First-principles data

a-InGaZnO₄, O atom (bonded to 3 Ga; 2.80 Å from the defect) at an O vacancy holding one H (charge +1; as H on metal; the missing O was bonded to 2 In, 1 Ga and 1 Zn; nearest metals Ga at 1.7 Å, In at 2.4 Å, Zn at 2.6 Å, In at 2.8 Å and Zn at 3.2 Å); r2SCAN meta-GGA (remark: such values missed their lab check; a learned potential made the glass); NQCC C_Q for ¹⁷O 5.19 MHz; electric-field-gradient (EFG) asymmetry η 0.31